Calculated properties

orthorhombic MgScAu<sub>2</sub>Si<sub>2</sub> in Amm2, substitutional Al on the Si site, substituted fraction x = 1/8 by r²SCAN+SOC -> electronic DOS in a window of about ±0.4 eV centered on the Fermi energy 0.337 states/eV per atom
La5Zn3 in P4/mmm, Ga substituting for Zn (site 1 of 2), 1 in 12 by BEEF-vdW -> electronic DOS in a window of about ±0.4 eV centered on the Fermi energy 1.157 states/eV per atom
orthorhombic FeRuZn<sub>6</sub> in Cmcm by GAM (remark: not the ground state) -> electronic DOS in a window of about ±0.4 eV centered on the Fermi energy 0.430 states/eV per atom, degree of spin polarisation around E<sub>F</sub> -43.51 %, maximum site-projected spin moment 2.405 μB
HfTiTe4 in P2/m by HSEsol -> electronic DOS in a window of about ±0.4 eV centered on the Fermi energy 0.254 states/eV per atom
orthorhombic In<sub>5</sub>Al in Fmmm, substitutional Ga on the Al site, substituted fraction x = 1/4 by r2SCAN -> electronic DOS in a window of about ±0.4 eV centered on the Fermi energy 0.413 states/eV per atom
orthorhombic Sn<sub>4</sub>As<sub>3</sub>Se in Cmmm by HSE06 -> electronic DOS in a window of about ±0.4 eV centered on the Fermi energy 0.385 states/eV per atom
hexagonal Sc<sub>3</sub>As<sub>2</sub>Te in P6<sub>3</sub>/mmc, substitutional Cl on the Te site, substituted fraction x = 1/8 by HSE06 -> electronic DOS in a window of about ±0.4 eV centered on the Fermi energy 0.259 states/eV per atom
tetragonal HfAlC<sub>2</sub> in P4/mmm, neutral Al antisite on the Hf site, cell size N<sub>atoms</sub> = 32 by MS-PBEl -> electronic DOS in a window of about ±0.4 eV centered on the Fermi energy 0.501 states/eV per atom
LaPd2Al2 in P4/nmm by r²SCAN+D3(BJ)-ATM -> electronic DOS in a window of about ±0.4 eV centered on the Fermi energy 0.665 states/eV per atom
Ti4NiCu in P4/mmm, Zn substituting for Ni, 1 in 4 by HISS -> electronic DOS in a window of about ±0.4 eV centered on the Fermi energy 0.457 states/eV per atom
trigonal Zr<sub>2</sub>O in P-31m, neutral vacancy on the O sublattice (site 2 of 2), cell size N<sub>atoms</sub> = 27 by HSE06 (remark: doubtful: the average over energy may be far from the value at the Fermi level itself, and can even change the other way) -> electronic DOS in a window of about ±0.4 eV centered on the Fermi energy 0.324 states/eV per atom
Ag6NiF8 in R-3 by OFR2 -> electronic DOS in a window of about ±0.4 eV centered on the Fermi energy 0.375 states/eV per atom, degree of spin polarisation around E<sub>F</sub> -33.67 %, maximum site-projected spin moment 1.660 μB
SrPd2Al in P63/mmc, neutral Pd-on-Al antisite, 32-atom cell by OFR2 -> electronic DOS in a window of about ±0.4 eV centered on the Fermi energy 0.438 states/eV per atom
tetragonal Ta<sub>2</sub>Ge in I4/mcm, substitutional Sn on the Ge site, 25% Sn doping by LDA -> electronic DOS in a window of about ±0.4 eV centered on the Fermi energy 0.636 states/eV per atom
orthorhombic Ge<sub>2</sub>Si<sub>3</sub>C<sub>3</sub> in Amm2, neutral Ge self-interstitial, cell size N<sub>atoms</sub> = 32 by PBEsol -> electronic DOS in a window of about ±0.4 eV centered on the Fermi energy 0.173 states/eV per atom
orthorhombic La<sub>2</sub>Ni<sub>2</sub>Zn in Immm by HSE06 -> electronic DOS in a window of about ±0.4 eV centered on the Fermi energy 0.559 states/eV per atom
tetragonal HfZr<sub>2</sub>TiN<sub>4</sub> in I-4m2, neutral vacancy on the N sublattice (next to 1 Hf, 2 Ti and 3 Zr), cell size N<sub>atoms</sub> = 32 by r2SCAN -> electronic DOS in a window of about ±0.4 eV centered on the Fermi energy 0.384 states/eV per atom
cubic La<sub>6</sub>In<sub>2</sub>C in Fm-3m by PBEsol -> electronic DOS in a window of about ±0.4 eV centered on the Fermi energy 0.991 states/eV per atom
rhombohedral RuNi<sub>4</sub>Si<sub>10</sub> in R-3m by HSE06 -> electronic DOS in a window of about ±0.4 eV centered on the Fermi energy 0.191 states/eV per atom
hexagonal Ti<sub>3</sub>SiGe<sub>2</sub> in P6<sub>3</sub>/mmc, substitutional Nb on the Ti site (next to 6 Ge), substituted fraction x = 1/18 by r2SCAN -> electronic DOS in a window of about ±0.4 eV centered on the Fermi energy 0.371 states/eV per atom
cubic LaScAl<sub>2</sub> in Fm-3m by PBEsol -> electronic DOS in a window of about ±0.4 eV centered on the Fermi energy 0.509 states/eV per atom
LaTi2B2 in Fmmm by r2SCAN -> electronic DOS in a window of about ±0.4 eV centered on the Fermi energy 0.684 states/eV per atom
orthorhombic NbTe<sub>5</sub> in Cmcm by HSE06+D3(BJ) -> electronic DOS in a window of about ±0.4 eV centered on the Fermi energy 0.379 states/eV per atom
rhombohedral Ta<sub>2</sub>V<sub>3</sub>Co in R-3m, neutral vacancy on the vanadium sublattice, cell size N<sub>atoms</sub> = 24 by HSE06 -> electronic DOS in a window of about ±0.4 eV centered on the Fermi energy 0.688 states/eV per atom